PBE+D3(BJ) predicts that face-centered cubic Ba has a N(E) within ~0.2 eV of EF of 1.674 states/eV per atom, a Voigt–Reuss–Hill shear modulus of 4.29 GPa, a Young's modulus (Voigt–Reuss–Hill average) of 11.00 GPa, an elastic tensor component C11 of 9.62 GPa, an elastic tensor component C12 of 7.78 GPa and an elastic tensor component C44 of 10.33 GPa. Experimentally, Ba (bcc, Im-3m) has a shear modulus of 4.9 GPa and a Young's modulus of 12.8 GPa (300 K, annealed).
PBEsol+D3 predicts that rhombohedral K4CuP2 (potassium copper phosphide) (R-3m) (constrained to the K4CdP2 lattice) has a N(E) within ~0.2 eV of EF of 0.555 states/eV per atom, a DOS spin polarization near EF of -46.81 % and a maximum atom-resolved spin moment of 0.156 μ_B.
DFT (PBE) predicts that D022 TaAl3 has a N(E) within ~0.2 eV of EF of 0.167 states/eV per atom and a Fermi velocity averaged over the Fermi surface of 3.440 10⁵ m/s.
DFT (r2SCAN) gives Nb2C (R-3m) a N(E) within ~0.2 eV of EF of 0.678 states/eV per atom and a Fermi velocity averaged over the Fermi surface of 3.746 10⁵ m/s.